With B3LYP-D4/C-PCM, we obtain for the second reaction intermediate (IM2) in the aqueous-phase In–As scission of the InAs model cluster InCl<sub>2</sub>(H<sub>2</sub>O)-AsH<sub>2</sub> by H<sub>3</sub>PO<sub>4</sub> (3 further explicit waters, etchant at 1 mol/L, a path on which the metal first binds the new group; at this point: with the bond whole and a new group other than water on the metal) an In–As distance to the leaving group of 2.731 Å.
Calculations on the third transition state of the In-As cleavage reaction in the aqueous etching of InAs by HCl (modeled with the InCl<sub>2</sub>(H<sub>2</sub>O)-AsH<sub>2</sub> cluster) (3 further explicit waters, etchant at 1 mol/L, its parts already together, a path on which the metal first binds the new group; at this point: In-As breaks) with B3LYP-D4/C-PCM (remark: the vibrations don't confirm a saddle) yield an In–As distance to the leaving group of 3.846 Å and a magnitude of the unstable-mode frequency of 25 cm-1.
Calculations on the first transition state in the aqueous cleavage of the In-As bond of InCl2(H2O)-AsH2 (a cluster model of InAs) by HBr (3 further explicit waters, etchant at 1 mol/L, its parts already together, a path on which the metal first binds the new group; at this point: In-Br forms) with B3LYP-D4/C-PCM yield an In–As distance to the leaving group of 2.593 Å, a magnitude of the unstable-mode frequency of 44 cm-1, an incipient In–Br bond length of 3.305 Å and an angle between the incoming and leaving groups at the reaction center of 85 °.
Calculations on the first saddle point along the In–As bond-breaking path for InCl<sub>2</sub>(H<sub>2</sub>O)-AsH<sub>2</sub> (InAs cluster model) + H2O in the aqueous phase (3 further explicit waters, in pure water, hydrolysis; at this point: H transfer) with B3LYP-D4/C-PCM yield an In–As distance to the leaving group of 2.591 Å and a magnitude of the unstable-mode frequency of 811 cm-1.
With B3LYP-D4/C-PCM, we obtain for the third transition state of the In-As cleavage reaction in the aqueous etching of InAs by HCl (modeled with the In(OH)<sub>2</sub>(H<sub>2</sub>O)-AsH<sub>2</sub> cluster) (3 further explicit waters, etchant at 1 mol/L, its parts already together, a path on which the metal first binds the new group; at this point: In-As breaks) an In–As distance to the leaving group of 3.450 Å and a magnitude of the unstable-mode frequency of 56 cm-1.
With B3LYP-D4/C-PCM, we obtain for the second transition state in the aqueous cleavage of the In-As bond of In(OH)2(H2O)-AsH2 (a cluster model of InAs) by HCl (3 further explicit waters, etchant at 1 mol/L, its parts already together, a path on which the metal first binds the new group; at this point: H transfer) an In–As distance to the leaving group of 2.597 Å and a magnitude of the unstable-mode frequency of 952 cm-1.
With B3LYP-D4/C-PCM, we obtain for the second intermediate in the aqueous oxidation of the In-As bond of In(OH)2(H2O)-AsH2 (a cluster model of InAs) by H2O2 (3 further explicit waters, etchant at 1 mol/L, multistep oxidation; at this point: with the bond whole and no new group other than water on the metal after the oxidant has split) an In–As distance to the leaving group of 2.839 Å.